{"compound": "InGaZnO4 (amorphous)", "system": "Ga atom (with a share of the trapped electrons; neighbours O at 1.85, 1.88 and 1.94 Å; nearest metal In at 2.69 Å; 3.0 Å from the defect) at interstitial H (charge -1; as a hydroxyl; nearest metals Ga at 2.4 Å, Zn at 2.7 Å, In at 2.7 Å, Ga at 2.9 Å and Ga at 3.0 Å)", "method": "HSE06 ΔSCF on r²SCAN geometries", "remark": "not checked against measurements; a learned potential made the glass; metals trap two of the electrons, and in HSE06 such forms are almost never as stable as charge +1; includes a lasting rearrangement of the glass; without the cell's charged background, about 0.2 eV higher per unit of positive charge", "ΔBE(Ga 2p) relative to the Ga mean in the defect-free film [eV]": -0.58}